r2SCAN-D4//ωB97X-D3(BJ) gives the gas-phase dissociative ionization e⁻ + W(C2Me2)(CO)5 → W(C2Me2)(CO)4 + CO⁺ + 2 e⁻ (C2Me2: 2-butyne) (remark: not checked against measurements) a thermochemical threshold energy at 0 K of 14.79 eV.
ωB97M-V//r2SCAN+rVV10 gives the etch step *Zn + *SH + HF(g) + H2O(g) → *Zn-F + H2O(g) + H2S(g) (HF turning SH into H2S, with H2O as the proton's relay) on zinc-blende ZnS(110), one H2S per outermost Zn, one in three present as SH + H (1.22 nm² surface cell) (remark: not checked against measurements; a lower path may exist; the reference surface relaxed to a lower form) an activation barrier (from the adsorbed state) of 1.34 eV and a transition-state energy (relative to the separated reactants) of 0.23 eV.
HISS predicts that an intact Ga–O bond near the interface of amorphous SiO2 on a β-Ga2O3(-201) substrate (0.0 Å into the β-Ga2O3 from interface 1, total charge 0, reaction: Ga-O + NH3 → Ga-NH2 + H-O) (remark: one path at one site in one model; an end point may not be fully relaxed; not checked against measurements) has an energy of the final state relative to the neutral site alone and NH3 in the gas of 0.79 eV.
B3LYP-D4/C-PCM gives the aqueous cleavage of the Ge-N bond of GeF3-NH2 (a cluster model of the oxidised surface of a nitride of Ge) by HCl (3 further explicit waters, etchant at 1 mol/L, its parts already together, associative path) (remark: this method missed its lab check) a Gibbs energy rise at 25 °C (between the two points that set ωB97M-V's barrier) of 84.8 kJ/mol.